V4Au [I4/m] was studied in PET-OMAD-S (machine-learned potential), where its lowest zone-center optical phonon frequency (negative if imaginary) equals 138.0 cm⁻¹. Within PBEsol, BaSrNb2O6 [Fm-3m] is found to have a cell volume per atom of 13.2 A^3/atom. Within HSE06, Mg6ZnO7 [I4/mmm] ((110) plane strained biaxially by +1.6%) is found to have a calculated E_g of 4.55 eV. Within PET-OMAD-S (machine-learned potential), TiAuZnIn [F-43m] is found to have a cell volume per atom of 17.0 A^3/atom.